We ran r²SCAN+rVV10 on rhombohedral magnesium gallium selenide [R-3m, No. 166] and found that its field gradient Vzz (Mg) is -0.083 ×10²¹ V/m², its field gradient's asymmetry (Mg) is 0.00, its quadrupole coupling size (Mg) is 0.401 MHz, its highest NQR line (Mg) is 0.120 MHz, its field gradient Vzz (Ga) is -6.31 ×10²¹ V/m² and its field gradient's asymmetry (Ga) is 0.00.
We ran r²SCAN on orthorhombic Zr$_{9}$V$_{4}$S (zirconium vanadium sulfide) [Cmcm, No. 63] and found that its states at the Fermi level per eV per atom of its element (Zr 4d) is 0.91, its states at the Fermi level per eV per atom of its element (V 3d) is 1.02 and its states at the Fermi level per eV per atom of its element (S 3p) is 0.11.
We ran r²SCAN on monoclinic Pd-Pt-Cu compound Pd$_{2}$Pt$_{3}$Cu$_{3}$ [C2/m, No. 12] and found that its interband ε2 (0.5 eV) is 115, its interband ε2 (0.75 eV) is 92, its interband ε2 (1 eV) is 62, its interband ε2 (1.25 eV) is 44, its interband ε2 (1.5 eV) is 33 and its interband ε2 (2 eV) is 22.
When tetragonal CsTiF$_{4}$ (cesium titanium fluoride) [P4/nmm, No. 129] is calculated with r²SCAN+U, the distance to the next valence band of its spin is 0.00 eV.
When chalcopyrite LiInSe2 [I-42d] is calculated with r²SCAN+rVV10, the electron effective mass is 0.26 m_e.
We ran r²SCAN on tetragonal Sc-Ga-Al compound Sc$_{3}$GaAl$_{2}$ [P4/mmm, No. 123] and found that its mean Bader charge (Sc) is 1.31 e, its mean Bader charge (Ga) is -1.42 e and its mean Bader charge (Al) is -1.25 e.
When tetragonal Ta-Co-Rh compound Ta$_{2}$Co$_{2}$Rh [P4/mbm, No. 127] is calculated with r²SCAN, the states at Fermi level with spin-orbit coupling is 0.73 per eV per atom and the cohesive energy with spin-orbit coupling is 6.16 eV/atom.
When triclinic BaBS$_{3}$ [P1, No. 1] is calculated with r²SCAN+rVV10 shifted to the HSE06 gap, the calculated onset above band gap is 0.10 eV, the onset of direct absorption at 10 per μm is 3.42 eV, the direct absorption at 589 nm is 0.00 per μm and the efficiency of an ideal solar cell 0.5 μm thick by direct absorption is 9.8 %.